crystal  space group  method  V/N [Å3/atom]
orthorhombic Cs2Ca2H2Cl3F  No. 69  DFT-HSE06  25.8